According to r2SCAN, amorphous In-Nb oxide (In:Nb = 5:1) (remark: a learned potential made the glass; not checked against measurements) has a proportion of In atoms with CN = 4 of 4 %, a proportion of In atoms with CN = 5 of 39 %, a proportion of In atoms with CN = 6 of 54 % and a proportion of In atoms with CN = 7 of 2 %.

At the r2SCAN level, amorphous In–Y mixed oxide, In:Y = 5:1 in at.% (remark: a learned potential made the glass; not checked against measurements) shows a proportion of In atoms with CN = 4 of 2 %, a proportion of In atoms with CN = 5 of 39 %, a proportion of In atoms with CN = 6 of 58 % and a proportion of In atoms with CN = 7 of 1 %.